| compound | space group | system | theory | remark | result |
|---|---|---|---|---|---|
| a-In–Ga–Zn–O with cation ratio In:Ga:Zn = 1:4:1 | - | O atom (bonded to 1 In and 2 Ga; 2.49 Å from the defect) at interstitial H (charge +1; as a hydroxyl; nearest metals Ga at 2.3 Å, Zn at 2.3 Å, Ga at 2.4 Å, Ga at 2.5 Å and In at 2.8 Å) | LAK on r2SCAN geometries | such values missed their lab check; a learned potential made the glass | nuclear quadrupole coupling constant C_Q of ¹⁷O 4.87 MHz |
| Ge(100)-(2×1), with one H on each dimer atom | - | etch step (*Ge)2(*GeH)GeH + HF(g) → (*Ge)2GeHF + *GeH2 (HF breaking the Ge-Ge dimer bond), 1.28 nm² cell | HSE06-D3(BJ)//r2SCAN+rVV10 with a ωB97M-V cluster correction | not checked against measurements | energy change on adsorption of the intact reactant (negative if bound) -0.21 eV |
| monoclinic HfO2 | P21/c | Ba on Hf's site next to Ti on Hf's site, charge -1, spin 1/2, about C1 symmetry, nucleus: Hf with 7 O at 2.01 to 2.32 Å, 2.11 Å from the atom with the most spin | hybrid DFT (HSE06) | this charge is never the stable one; the isotropic part lacks core polarization | ¹⁷⁷Hf A-tensor eigenvalue of smallest magnitude -12.9 MHz; ¹⁷⁷Hf principal hyperfine coupling constant (middle by magnitude) -13.9 MHz; largest-magnitude principal value of the ¹⁷⁷Hf hyperfine tensor -15.0 MHz |
| Hf segregated at the Σ7 (21-30)[0001] symmetric tilt grain boundary in hcp Ru | - | one solute atom per 0.61 nm² | RPBE | only its sign in r2SCAN was checked against measurements; the host has moments that may be an artifact | effect of solute on work of separation, per solute atom, Rice-Wang (positive = cohesion-enhancing, negative = embrittling), ground-state solute site on either fracture surface 0.32 eV |
| fluorinated monoclinic ZrO2(-111), with 18.0 F per nm² | - | ligand transfer F* + NbCl5 → Cl* + NbFCl4, which hands Cl to a top Zr atom (originally bonded to 5 F and 3 O), 1.33 nm² cell | rev-vdW-DF2//r2SCAN+rVV10 | not checked against measurements; other bonds change too; the product has a lower form; the starting site has a lower form; the surface is metastable, as it has a lower form | E_rxn, isolated reactants to isolated products 0.96 eV; reaction energy of the product desorption step 1.05 eV |
| an O vacancy near the interface of amorphous HfO2 on amorphous InGa3Zn2O8 | - | 1.4 Å into the amorphous InGa3Zn2O8 from interface 1 | HISS | one site in one model; one charge is only metastable; includes a wider rearrangement of the stack; a lower structure may be missing; the same calculation in HSE06 missed its lab check | (+2/+1) charge transition level above the a-InGa3Zn2O8 VBM 6.70 eV |
| Co | Fm-3m | P migration by the interstitial mechanism, ferromagnetic, at the highest saddle for diffusion in three dimensions, P next to 6 Co, host Co displaced off the lattice sites | RPBE | - | net Bader charge of phosphorus -0.22 e; P Bader volume 11.8 Å3; P magnetic moment 0.03 Bohr magnetons; change in total magnetic moment relative to the perfect crystal -4.1 Bohr magnetons |
| Rh(111) (clean surface) | - | ordered monolayer of the amine C10H6F17N (R-NH2 → RNH2*, R = 1H,1H,2H,2H-perfluorodecyl), 2.68 molecules per nm², 1 per cell | BEEF-vdW on rev-vdW-DF2 geometries | not checked against measurements | average reaction energy per adsorbate (uncoated surface and gas as reference, negative = favourable) -1.66 eV; work function of the bare surface 5.36 eV |
| anatase TiO2 | I41/amd | point defect Cr_Ti, net spin 2 μB at charge +2 and 1 μB at charge +1 | DD-r2SCAN + one-dimensional multiphonon theory with HSE06 coupling | the same atoms are lower as another defect; the spin is unsure; the host also self-traps holes; from an extrapolated curve; such values missed their lab check badly, and real capture can be far faster | direct MPE hole capture cross section at 300 K (initial charge +1) 1e-15 cm² |
| cubic Ni3 Si1 | Pm-3m | V_Si–P complex, P next to 12 Ni, including the vacancy's formation, P taken from P2 gas, removed Si referred to the pure element | r2SCAN+rVV10 on rescaled r2SCAN geometries | not checked against measurements | solution energy without ZPE correction -0.48 eV; solution energy E_sol with r²SCAN ZPE -0.47 eV |
| BAs (F-43m) with Sn on 3.12% of the B sites (1.1×10²¹ cm⁻³) | - | periodic array of neutral dopants, at the undoped r2SCAN lattice, no spin-orbit coupling | DFT (r2SCAN) | the same calculation in HSE06 missed its lab check | height of the Fermi level above the valence band top 1.531 eV; m*_opt (electrons) 0.376 m0; Drude plasma frequency 2.05 eV |
| alpha-quartz SiO2 | P3221 | Ge on Si's site next to Mg on Si's site, charge -1, spin 1/2, about C1 symmetry, nucleus: O with 1 Si at 1.61 Å and 1 Mg at 1.92 Å, 2.57 Å from the atom with the most spin | DD-PBE0 on HSE06 geometries | HSE06, which gave the structure, may spread the hole too far | ¹⁷O hyperfine coupling (A_xx + A_yy + A_zz)/3 -51.0 MHz; ¹⁷O anisotropic HFCC A_aniso (A∥ = A_iso + 2A_aniso) -46.9 MHz; oxygen-17 quadrupole coupling constant (QCC) -4.41 MHz; ∫(ρ↑ − ρ↓) dV over the atom's Voronoi cell 0.285 electrons |
| the aqueous conversion of [VO(C6H5O2)2(H2O)2]⁺ (distorted octahedral, singlet, ligand bound by 2 phenolic O and 1 phenolic OH, protonated at coordinated phenolic O and phenolic O) to [VO(C6H5O2)2(H2O)3]⁺ (octahedral, singlet, ligand bound by 2 phenolic O, protonated at phenolic O ×2) | - | balanced by liquid water; ligand, in any protonation state: catecholate | PBE0-D3(BJ)/SMD//B3LYP-D4 with no outer waters | not checked against measurements | standard Gibbs energy change (ΔG°, 25 °C) 28.0 kJ mol⁻¹ |
| interface-adjacent H interstitial in the Si3N4/GaN(1-100) heterostructure | - | 0.0 Å into the GaN from interface 2, bonded to 1 N at charge +1, bonded to 1 Si at charge -1 | DFT (r2SCAN) | one site in one model; shallow levels aren't counted; its depth differs with its charge | stable charge state across the GaN band gap 1 e |
| SiH3SiHSiH3 coadsorbed with a pre-existing acetylacetonate adlayer (2.6 acac per nm²) on a Co/Si-terminated CoSi(100) slab | - | 1.56 nm² cell, acac: acetylacetonate | RPBE//rev-vdW-DF2 | the same calculation in rev-vdW-DF2 missed its lab check on clean surfaces | formation energy ΔE_f with respect to gaseous SiH4 and H2 -0.16 eV |
| •Si≡Si3 defect near the HfO2/Si(001) interface | - | 0.7 Å into the Si from interface 2, the lower (001) face of Si against HfO2, total charge -1, reaction: Si-H + H in a bond of the channel → bare Si + H2 | HSE06 + transition-state theory with a kT/h prefactor | one path at one site in one model; the atom ends bonded to another, not bare; only one step of a longer route, starting from an intermediate; the products have a lower arrangement; this method missed its lab check | log10 of the reverse-reaction rate per second with zero-point vibrational energy correction, 125 °C 3.1; log10 of the reverse-reaction rate per second with zero-point vibrational energy correction, 400 °C 7.4 |
| wurtzite AlN | - | point defect Hg_Al, charge +1, spin 1, about Cs symmetry, nucleus: Al with 4 N at 1.88 to 1.90 Å, 1.9 Å from the atom with the most spin | hybrid DFT (HSE06) | - | ²⁷Al C_Q 4.43 MHz; η_EFG 0.02; ∫(ρ↑ − ρ↓) dV over the atom's Voronoi cell -0.001 electrons; local s-channel spin population (PAW-sphere projection) -0.002 electrons; PAW-sphere p spin population of the atom -0.003 electrons; integrated d spin density inside the atomic PAW sphere 0.003 electrons |
| a Ge dangling bond (backed by three Si) near the interface of SiO2 on relaxed Si0.75Ge0.25(001) | - | 0.5 Å into the Si0.75Ge0.25 from interface 2, total charge +1, reaction: Ge-H + H in a bond of the channel → bare Ge + H2 | hybrid DFT (HSE06) | one path at one site in one model; may include a change elsewhere in the stack; this method missed its lab check | energy of the transition structure minus the summed energies of a lone neutral dangling bond, a gas-phase H2 molecule and a hole at the Si0.75Ge0.25 VB maximum 0.97 eV; product-state energy referenced to the neutral dangling bond alone, gaseous H2 and a hole at the valence band edge of Si0.75Ge0.25 0.30 eV |
| orthorhombic (Pca2_1) Hf0.5Zr0.5O2(001) ferroelectric capacitor with Mo(110) electrodes at zero bias | - | 8 cation planes thick, ordered alloy, bcc Mo strained to fit the film, abrupt single-domain model, polarization counted from cubic fluorite, with Zr in place of all the outermost cations at its top interface, at the bottom electrode | PBEsol on r2SCAN+rVV10 geometries | the same calculation in r2SCAN+rVV10 missed its lab check; includes any change in the interface's bonding | change in electron barrier height on polarisation reversal (pointing away from the electrode minus towards it) 0.13 eV |
| the aqueous cleavage of the Si-C bond of SiH-CH2 at a corner of the cage Si4(CH2)6, whose other corners bear H (a cluster model of SiC) by water | - | 3 further explicit waters, in pure water, an alternative to the lowest path found, direct path with no adduct | ωB97M-V/SMD//B3LYP-D4 | this method missed its lab check | Gibbs free energy of activation ΔG‡ at 25 °C for the greatest climb from the reactants or any previously reached minimum 229.0 kJ mol⁻¹ |
| the gas-phase abstraction RuH2(PF3)4 + Cl → RuH(PF3)4 + HCl | - | - | r2SCAN-D4//ωB97X-D3(BJ) | the same calculation in ωB97M-V missed its lab check on transition metals' reaction enthalpies | enthalpy change from reactants to products at 298 K -115.1 kJ mol⁻¹ |
| gaseous C15H30N3O6Sb (SMILES CCN(CC)C(=O)[O][Sb]([O]C(=O)N(CC)CC)[O]C(=O)N(CC)CC) | - | from the crystal with space group R-3, 2 formula units per primitive cell | rev-vdW-DF2 | - | lowest harmonic frequency 13 cm-1 |
| GeSe2 (amorphous) | - | reaction Ge-Se + HF → Ge-F + H-Se of one molecule with one Ge-Se bond, at one 2.41 Å bond picked as typical, with the attacked Ge bonded to 4 Se, and the leaving Se to 2 Ge at an angle of 103° to the bond | PBE0-D3(BJ) on r2SCAN+rVV10 geometries | barely checked against measurements; a learned potential made the glass; probably about 0.2 eV too low, to judge by coupled cluster on molecules; a higher saddle may lie on the way | activation energy relative to the molecule's lowest-energy state next to the bond 1.42 eV |
| AlSb (F-43m) with Si on 3.12% of the Sb sites (5.4×10²⁰ cm⁻³) | - | periodic array of neutral dopants, at the undoped r2SCAN+rVV10 lattice | DFT (r2SCAN) | not checked against measurements | SOC-induced change in E_VBM − E_F (undoped host, rigid-band approximation, same hole concentration) 0.132 eV |